Simulation summary

Crystal; Space group; Functional; Result
Ta3SbS8; P63mc; r2SCAN meta-GGA; "Ta 5d PDOS at EF (states/eV/Ta atom) 0.79; Sb 5s PDOS at EF (states/eV/Sb atom) 0.021; Sb 5p PDOS at EF (states/eV/Sb atom) 0.13; S 3p PDOS at EF (states/eV/S atom) 0.12"
Sr2YS3; Fddd; r2SCAN+rVV10; "Sr 4d PDOS at EF (states/eV/Sr atom) 0.34; Y 4d PDOS at EF (states/eV/Y atom) 0.80; S 3p PDOS at EF (states/eV/S atom) 0.044"
Sc6OsZn5; Cmmm; r2SCAN meta-GGA; "Sc 3d PDOS at EF (states/eV/Sc atom) 0.88; Os 5d PDOS at EF (states/eV/Os atom) 0.20; Zn 3d PDOS at EF (states/eV/Zn atom) 0.017"
KPt4B4; I4/m; r2SCAN meta-GGA; "Pt 5d PDOS at EF (states/eV/Pt atom) 0.27; B 2p PDOS at EF (states/eV/B atom) 0.27"